1. bare (0001) surface of β-Si3N4, etch step CH3Cl(g) → CH3 (on 1 N) + Cl (on 1 Si) (CH3Cl breaking its C-Cl bond), 1.50 nm² cell: transition-state theory on r²SCAN+rVV10 (remark: not checked against measurements; the surface is metastable, as it has a lower form) log10 of the rate per vacant site in s⁻¹ for barrier crossing from the gas phase, 1 Torr and 250 °C 2.9, log10 of the rate per vacant site in s⁻¹ for barrier crossing from the gas phase, 1 Torr and 600 °C 2.4, log10(k/s⁻¹) from the adsorbed state at 25 °C -3.1, log10(k/s⁻¹) from the adsorbed state at 250 °C 3.4, log10(k/s⁻¹) from the adsorbed state at 600 °C 6.9
2. vacancy–substitutional complex V_S–Fe_Mo in a freestanding 2H-MoS2 sheet: dielectric-dependent range-separated hybrid r²SCAN (remark: such values missed their lab check) (-/2-) thermodynamic transition level above the valence band edge 2.76 eV, (-/2-) thermodynamic transition level below the conduction band edge -0.01 eV, position of the -1/-2 defect transition level relative to E_vac -3.90 eV
3. N adsorbed on the Ru(0001) surface with 1.9 preadsorbed EtCp ligands per nm², 1.59 nm² cell: rev-vdW-DF2 (remark: this method missed its lab check on clean surfaces) formation energy w.r.t. NH3(g) + H2(g) -0.30 eV
4. A-lanthanum sesquioxide, Al incorporated on the La sublattice, net spin 1 μB at charge +1 and 0 μB at charge 0: DD-r²SCAN (remark: the host also self-traps holes; such values missed their lab check) vertical photoluminescence energy for hole capture at charge 0 0.17 eV, vertical excitation energy from the VBM to the defect level, initial charge state +1 2.47 eV